Computed values

DFT-LDA predicts that a 2D sheet of SnSb$_2$Te$_4$ has an average in-plane Young's modulus Y$_{2D}$ of 84.73 N/m. PBE+D3(BJ) gives a 2D sheet of tin dioxide an average in-plane Young's modulus Y$_{2D}$ of 118.2 N/m. SevenNet-l3i5 (machine-learned potential) gives a 2D sheet of gallium selenide an average in-plane Young's modulus Y$_{2D}$ of 47.52 N/m. r2SCAN+D3(BJ)-ATM predicts that a 2D sheet of MoSTe has an average in-plane Young's modulus Y$_{2D}$ of 103.0 N/m. revPBE+D3(BJ) gives a sheet of BP an average in-plane Young's modulus Y$_{2D}$ of 140.1 N/m. PBE+D3 gives a 2D sheet of lead iodide an average in-plane Young's modulus Y$_{2D}$ of 13.99 N/m. PET-MAD-S 1.6 (machine-learned potential) predicts that a 2D sheet of molybdenum diselenide has an average in-plane Young's modulus Y$_{2D}$ of 97.80 N/m. DFT (PBE) predicts that a 2D sheet of CdSnO$_2$ has an average in-plane Young's modulus Y$_{2D}$ of 18.89 N/m. PET-OMAD-S (machine-learned potential) predicts that a 2D sheet of indium monosulfide has an average in-plane Young's modulus Y$_{2D}$ of 50.38 N/m. r2SCAN meta-GGA gives a 2D sheet of cadmium iodide an average in-plane Young's modulus Y$_{2D}$ of 24.30 N/m. BLYP gives a 2D sheet of lead telluride an average in-plane Young's modulus Y$_{2D}$ of 36.59 N/m. DFT (PBEsol) predicts that a 2D sheet of SnCaF$_2$I$_2$ has an average in-plane Young's modulus Y$_{2D}$ of 54.75 N/m. optB88-vdW predicts that a 2D sheet of germanium monosulfide (remark: doubtful: it relaxed to a cell whose proportions differ from the given one's by over 8%) has an average in-plane Young's modulus Y$_{2D}$ of 25.98 N/m. DFT-LDA predicts that a 2D sheet of PtSSe has an average in-plane Young's modulus Y$_{2D}$ of 74.02 N/m. rigid-ion Morse (force field) gives a 2D sheet of nickel oxide (remark: doubtful) an average in-plane Young's modulus Y$_{2D}$ of 114.7 N/m. DFT (PBE) gives a sheet of PbSnBr4 an average in-plane Young's modulus Y$_{2D}$ of 14.63 N/m.